First-principles data

r²SCAN ΔSCF on r²SCAN+rVV10 geometries gives a C atom (bonded to H and 2 C, and to W of the surface; one of 4 alike) of intact adsorbed MgCp2 on pristine tungsten (110) substrate (adsorbate coverage of 0.88 per nm²) (remark: not checked against measurements; partly dissociated, with a bond stretched by over 18%) a core-level C 1s binding-energy shift (relative to C bonded to H, 2 C and Mg in gaseous MgCp2, after adding the adsorbate-free surface's work function) of -1.30 eV, an initial-state part of the C 1s shift (relative to C bonded to H, 2 C and Mg in gaseous MgCp2, after adding the adsorbate-free surface's work function) of 1.38 eV and a final-state (screening) part of the C 1s shift (relative to C bonded to H, 2 C and Mg in gaseous MgCp2, after adding the adsorbate-free surface's work function) of -2.68 eV.

HSE06 ΔSCF on r²SCAN+rVV10 geometries gives a C atom (in C2H6Ga; bonded to 3 H and C) of the adsorbed product of the step O-GaEt2* → O-GaHEt* + CH2=CH2 (earlier: GaEt3 binds at O-H and loses Et as C2H6) on low-cristobalite SiO2 (101) facet terminated by single silanols at 4.9/nm² (adsorbate coverage of 0.61 per nm²) (remark: not checked against measurements; the product may have lower forms) a ΔBE(C 1s) vs. C bonded to 3 H and C in GaEt3(g) of -0.41 eV.

r²SCAN ΔSCF on r²SCAN+rVV10 geometries predicts that a C atom (in C2H6Al; bonded to 3 H and Al; C-Al 1.98 Å) of the adsorbed product of the step AlMe3 → AlMe2* + Me* on bare rutile TiO2(110) (coverage 0.87 per nm²) (remark: not checked against measurements; the product may have lower forms) has a shift in C 1s binding energy from that of C bonded to 3 H and Al in gaseous trimethylaluminum (TMA) of -0.74 eV, a ΔBE_initial(C 1s) vs. C bonded to 3 H and Al in AlMe3(g) of 0.65 eV and a final-state part of the C 1s binding-energy shift vs. C bonded to 3 H and Al in gas-phase TMA of -1.39 eV.

r²SCAN ΔSCF on r²SCAN+rVV10 geometries gives a C atom (in C5HF6O2; bonded to 3 F and C; one of 2 alike) of reacted hexafluoroacetylacetone (enol) (split into C5HF6O2 (on Zr) and H (on O)) on hydroxylated monoclinic ZrO2(-111), with 4.5 bridging OH per nm² (coverage 0.75 per nm²) (remark: not checked against measurements; other products may be lower) a ΔBE(C 1s) relative to the C bonded to 3 F and C in gaseous hfacH, average of 2 such atoms of -1.48 eV, an initial-state part of the C 1s shift (relative to C bonded to 3 F and C in gaseous Hhfac, a mean over 2 such atoms) of -0.29 eV and a final-state (screening) part of the C 1s shift (relative to C bonded to 3 F and C in gaseous Hhfac, a mean over 2 such atoms) of -1.19 eV.